Task: estimate the PBEsol on HSE06 geometries result for an O vacancy (charge 0; 1.5 Å into the amorphous GeO2 from the interface; nearest its centre are Ge at 1.4 Å, Ge at 1.5 Å and O at 2.4 Å) in a stack of GeO2/Ge(001) interface (remark: atoms' shifts narrowly missed their lab check; one small model of the interface).
Answer: initial-state Ge 2p binding-energy shift caused by the defect (one atom 3.0 Å from the defect's centre) 0.04 eV, initial-state O 1s binding-energy shift caused by the defect (one atom 3.2 Å from the defect's centre, the lower in value of 2 sorts there) -0.02 eV, initial-state O 1s binding-energy shift caused by the defect (one atom 3.2 Å from the defect's centre, the higher in value of 2 sorts there) 0.06 eV, initial-state Ge 2p binding-energy shift caused by the defect (one atom 3.3 Å from the defect's centre) 0.06 eV, initial-state Ge 2p binding-energy shift caused by the defect (one atom 3.4 Å from the defect's centre) -0.02 eV and initial-state Ge 2p binding-energy shift caused by the defect (one atom 4.0 Å from the defect's centre) -0.02 eV